Simulation summary

With DFT-LDA, we obtain for the (110) surface of Rb3TaSe2Po2 (Fmm2) (17.0 Å film) a surface energy of 0.2 J/m². With HISS, we obtain for FrK₂As(110) (Fm-3m, cubic) (5.9 Å film) (remark: doubtful: it includes the strain energy of another functional's geometry) a surface energy of 0.1 J/m². With MS-PBEl, we obtain for a (001) thin film of SrCa₄Au₂ (about 8 Å thick (on the ordered crystal's own axes)) a density of states within about 0.2 eV of the Fermi level of 0.660 states/eV per atom. With GGA-PBEsol, we obtain for MgCu₂I₄ (I-42m, tetragonal) a formation energy of -0.7 eV per atom. Calculations on Ag₃AlGa₂S₆ (P31m, trigonal) with GGA-PBEsol yield a bulk modulus of 86 GPa. Calculations on MgCuP (P6₃mc, hexagonal) with rev-vdW-DF2 yield a computed smallest direct gap of 0.438 eV. With PET-MAD-S 1.6+D3(BJ) (machine-learned potential), we obtain for Al₄InAs₂Sb₃ (Cm, monoclinic) a shear modulus (Hill average) of 28.95 GPa, a Young's modulus (Hill average) of 74.07 GPa, a highest zone-centre vibration of the computed cell of 353.1 cm⁻¹, an energy of mixing from In5As2Sb3 and Al5As2Sb3 in the Cm structure of 6.838 meV/atom, a Poisson's ratio (Hill average) of 0.279 and a Vickers hardness (empirical estimate) of 4.372 GPa. Calculations on Oᵢ⁰ in Ag₂Sn₃GeTe₆ (P-1, triclinic) (36-atom cell) with HSE yield a density of states within about 0.4 eV of the Fermi level of 0.287 states/eV per atom. Calculations on Co(Ni)⁰ (next to 8 Al, 2 Co and 4 Rh) in Rh₃CoNi₃Al₇ (P1, triclinic) (28-atom cell) with r²SCAN+rVV10 yield a density of states within about 0.4 eV of the Fermi level of 0.449 states/eV per atom. With optB88-vdW, we obtain for As substituting for Ga in MgPt5Ga (P4/mmm) (1 in 4) a density of states within about 0.4 eV of the Fermi level of 0.707 states/eV per atom. Calculations on a sheet of ZrF4 (Ccce) (2 layers) with HSE06+D3 yield an ionization energy of 11.5 eV. With PET-OMat-S (machine-learned potential), we obtain for the (010) surface of Cs2Li3I5 (C2/m) (9.3 Å film) a surface energy of 0.1 J/m². With GAM, we obtain for Sb₄S₂SeTe₃ (Cm, monoclinic) (remark: doubtful: it includes the strain energy of another functional's geometry) a formation energy of 0.0 eV per atom. With r²SCAN+D3(BJ)-ATM, we obtain for Sc₆Sb₅Se(010) (C2/m, monoclinic) (18.3 Å film) a density of states within about 0.2 eV of the Fermi level of 0.349 states/eV per atom. With r²SCAN, we obtain for the (100) surface of NiBi4 (P4/nbm) (13.0 Å film) a computed band gap of 0.0 eV. With HISS, we obtain for Rh₄Pt₅Zn(101) (P4/mmm, tetragonal) (5.4 Å film) a work function of 5.1 eV. Calculations on Cs(Rb) in Rb₂KCoH₆ (Fm-3m, cubic) (1 in 8) with HLE16 yield a computed widest gap near the Fermi level of 2.341 eV and a computed gap between filled and empty levels of 2.341 eV. Calculations on WVO₄(010) (Pmn2₁, orthorhombic) (9.4 Å film) with HSE12s (remark: doubtful: it includes the strain energy of another functional's geometry) yield a surface energy of 0.9 J/m². Calculations on a (110) thin film of Ca₃SnSe₄ (about 12 Å thick ({100} on the underlying cubic axes)) with optPBE-vdW yield an ionization energy of 4.2 eV. In experiments on undoped AgGaSe2 (I-42d), the band gap is 1.83 eV. With HSE, we obtain for Al substituting for Ga in AgGaSe2 (P-4m2) (1 in 8) a computed widest gap near the Fermi level of 1.023 eV and a computed gap between filled and empty levels of 1.023 eV. Calculations on Fe₃AlSi₂ (P4/mmm, tetragonal) with rMS-RPBEl yield a density of states within about 0.4 eV of the Fermi level of 0.556 states/eV per atom. Calculations on a neutral Ge vacancy (site 3 of 10) in Ge10Si3C3 (P3m1) (48-atom cell, from the pure elements) with SG4 (remark: doubtful: it includes the strain energy of another functional's geometry) yield a formation energy of 0.0 eV. Calculations on Br substituting for Te (6-fold site) in a sheet of VTe5 (1 in 30) with HSE yield a density of states within about 0.4 eV of the Fermi level of 0.198 states/eV per atom, a spin polarisation near the Fermi level of 47.02 %, a net spin moment of the cell of 7.226 μB and a largest spin moment on one atom of 2.110 μB. With rev-vdW-DF2, we obtain for Hf3SnS4Se2Te2 (Cm) a computed band gap of 0.0 eV. Calculations on Nb(Pt) (11-fold site) in diplatinum silicide (P31m, trigonal) (1 in 18) with r²SCAN yield a density of states within about 0.4 eV of the Fermi level of 0.288 states/eV per atom. Calculations on Pb(Ir) in LaIr₂B₂N (I4/mmm, tetragonal) (1 in 10) with GGA-PBEsol yield a substitution energy of 4.2 eV. Calculations on Co substituting for Cr in NaCrSe2 (P-3m1) (1 in 9) with r²SCAN+rVV10 yield a substitution energy of 1.8 eV. Calculations on V(Al)⁰ (site 2 of 3) in La₂Au₃Al₄Ge (P-4m2, tetragonal) (30-atom cell) with BEEF-vdW yield a density of states within about 0.4 eV of the Fermi level of 0.498 states/eV per atom. With r²SCAN, we obtain for Ba₂GaSn₆(110) (Fm-3m, cubic) (7.2 Å film) (remark: doubtful) a density of states within about 0.2 eV of the Fermi level of 0.528 states/eV per atom. Calculations on CaCo₂P₂(100) (P4/nmm, tetragonal) (7.7 Å film) with GGA-PBEsol yield a surface energy of 1.4 J/m². Calculations on Pdᵢ⁰ in LuPd₂Si₂ (I4/mmm, tetragonal) (25-atom cell, from the pure elements) with r²SCAN yield a formation energy of 1.4 eV. With SevenNet-0 (machine-learned potential), we obtain for Se(N) in Mg₃AuN (Pm-3m, cubic) (1 in 8) a substitution energy of 0.8 eV.